Computed values

1. MgNbRuAl(110) surface (space group F$\bar{4}$3m, cubic), 8.8 Å slab: r²SCAN+rVV10 (remark: doubtful: it includes the strain energy of another functional's geometry) surface energy 2.23 J/m2
2. CaTaIr(101) surface (space group P4/nmm, tetragonal), 7.5 Å slab: optPBE-vdW work function 3.84 eV
3. Sc$_3$SiC (space group Pm$\bar{3}$m, cubic), In substitutional on Si (In$_{Si}$), site fraction 1/7: r2SCAN substitution energy -0.23 eV
4. Cd$_3$ZnSe$_2$Te$_2$ (space group Amm2, orthorhombic), neutral antisite Cd on the Te sublattice (Cd$_{Te}$), periodic cell with 32 atoms: HSE06 average outward displacement of the defect's nearest neighbors 0.029 Å, largest atomic shift in the host crystal 0.785 Å